DFT results

Crystal & Symmetry & Case & Theory & Remark & a_iso(⁹¹Zr) [MHz] \\
\hline
m-ZrO₂ & - & point defect As_O, charge 0, spin 1/2, on the O site with 3 Zr at a mean 2.09 Å, about C1 symmetry, nucleus: Zr with 6 O at 2.03 to 2.27 Å and 1 As at 2.83 Å, 2.83 Å from the atom with the most spin & hybrid DFT (HSE06) & this charge is never the stable one; the isotropic part is numerically unsure by about 3 MHz; the isotropic part lacks core polarization & -14.9 \\
HfZrO4 & Pc & La on Hf's site, polar orthorhombic phase, Hf and Zr in alternate (001) planes, charge 0, spin 1/2, about C1 symmetry, nucleus: Zr with 7 O at 2.03 to 2.27 Å, 2.27 Å from the atom with the most spin & hybrid DFT (HSE06) & a lower, rearranged state exists; the defect's images may have set the spin's place; the isotropic part is numerically unsure by about 3 MHz; the isotropic part lacks core polarization & 4.58 \\
zircon-type ZrSiO₄ & - & point defect V_Zr, charge +1, spin 1/2, about C1 symmetry, nucleus: Zr with 8 O at 2.00 to 2.38 Å, 2.38 Å from the atom with the most spin & DD-PBE0 on HSE06 geometries & the state is in doubt; the isotropic part is numerically unsure by about 3 MHz; the isotropic part lacks core polarization & 7.14 \\
low quartz (SiO₂) & - & point defect Zr_Si, charge -1, spin 1/2, about C2 symmetry, nucleus: Zr with 4 O at 2.00 to 2.02 Å, part of the defect and with the most spin & r²SCAN on HSE06 geometries & hardly checked against measurements for such a metal; a lower, rearranged state exists; much of the isotropic part may be the PAW potential's error; the isotropic part is numerically unsure by about 3 MHz; the orbital term is left out, and may be large; the isotropic part lacks core polarization; in a test radical the isotropic part was over 25% off the all-electron value & -308 \\
corundum (Al₂O₃) & - & point defect Zr_Al, charge 0, spin 1/2, about C1 symmetry, nucleus: Zr with 6 O at 1.99 to 2.19 Å, part of the defect and with the most spin & DD-PBE0 on HSE06 geometries & hardly checked against measurements for such a metal; much of the isotropic part may be the PAW potential's error; the isotropic part is numerically unsure by about 3 MHz; the orbital term is left out, and may be large; the isotropic part lacks core polarization & 169 \\